First-principles data

r²SCAN run on ErFe4Ge2 (Pnnm) (remark: 4f moments left out) finished: magnetic moment = 1.39 μB/atom
HSE06 run on olivine-type Mg2S4Si finished: magnetic moment = 0.00 μB/atom
r2SCAN+rVV10 run on BiGaIn2S6 (P2_1/m) finished: magnetic moment = 0.00 μB/atom
r²SCAN run on As2MgO8Zn2 (P2_1/c) finished: magnetic moment = 0.00 μB/atom
r²SCAN run on Ba3O4Sn (Pnma) finished: magnetic moment = 0.00 μB/atom
r²SCAN run on Cr2SiV (P4_2/mmc) finished: magnetic moment = 0.00 μB/atom
r²SCAN run on Ni2SbZn (Fm-3m) finished: magnetic moment = 0.00 μB/atom
r²SCAN run on SmBi2O4Cl (P4/mmm) (remark: 4f moments left out) finished: magnetic moment = 0.00 μB/atom